Computed values

| formula | case | method | remark | result |
|---|---|---|---|---|
| reaction MoH2(Cp)* → MoH2* + (Cp)* on Mo(111) | - | r2SCAN+rVV10//rev-vdW-DF2 | the same calculation in rev-vdW-DF2 missed its lab check | activation barrier from the adsorbed reactant 0.89 eV |
| CHC* dissociation into CH* and C* on Rh(211) | - | rev-vdW-DF2 | this method missed its lab check | activation barrier from the adsorbed reactant 1.45 eV |
| scission of surface-bound RuCl₂(CO)₃ into surface-bound RuCl₂(CO)₂ and CO on Ru(0001) predosed with H to 9.8 atoms/nm² | supercell area of 1.02 nm² | rev-vdW-DF2 | this method missed its lab check on clean surfaces' barriers | activation barrier from the adsorbed reactant 0.12 eV; energy of the transition state relative to the gas-phase reactant -3.50 eV; energy of the transition state less that on the clean surface, both relative to the gas 1.14 eV |
| the reaction Al(CH2CHCH2)Cl2* → AlCl2* + CH2CHCH2* on Al/Ni-terminated NiAl(110) | - | optB88-vdW//rev-vdW-DF2 | the same calculation in rev-vdW-DF2 missed its lab check | activation barrier from the adsorbed reactant 0.45 eV; energy of the transition state relative to the gas-phase reactant -1.50 eV |
| splitting of surface-bound Si₃H₈ into surface-bound SiH₃SiH₂SiH₂ and one hydrogen adatom on the nickel/silicon-terminated (010) face of NiSi (b the shortest axis, c the longest) | - | r2SCAN+rVV10//rev-vdW-DF2 | the same calculation in rev-vdW-DF2 missed its lab check; an adsorbate has partly split; the barrier may be too low, as DFT didn't follow the whole path | activation barrier from the adsorbed reactant 0.34 eV |
| elementary step MoO₂(NH)Br* → MoO₂Br* + NH* on the Mo/N termination of β-Mo₂N(001) | - | r2SCAN+rVV10//rev-vdW-DF2 | the same calculation in rev-vdW-DF2 missed its lab check; the program warned about an electronic state | activation barrier from the adsorbed reactant 1.26 eV |
| reaction Ti(CH3)2(Cp)* → Ti(CH3)2* + (Cp)* on Si-terminated C49-TiSi2(021) (axes a < c < b) | - | r2SCAN+rVV10//rev-vdW-DF2 | the same calculation in rev-vdW-DF2 missed its lab check | activation barrier from the adsorbed reactant 1.79 eV |
| the reaction (CH3)3CNH2* → CH3C(CH2)(CH3)NH2* + H* on Ir(111) | - | r2SCAN+rVV10//rev-vdW-DF2 | the same calculation in rev-vdW-DF2 missed its lab check | activation barrier from the adsorbed reactant 0.56 eV; energy of the transition state relative to the gas-phase reactant -1.27 eV |
| the reaction CH3N(CH)CH2* → CH3NCH* + CH2* on Al/Ir-terminated IrAl(110) | - | optB88-vdW//rev-vdW-DF2 | the same calculation in rev-vdW-DF2 missed its lab check | activation barrier from the adsorbed reactant 1.09 eV |
| decomposition of chemisorbed or physisorbed NH₃ to surface-bound NH₂ and H on Al/Sc-terminated Al₃Sc(111) | - | RPBE//rev-vdW-DF2 | - | activation barrier from the adsorbed reactant 1.39 eV; energy of the transition state relative to the gas-phase reactant 0.74 eV |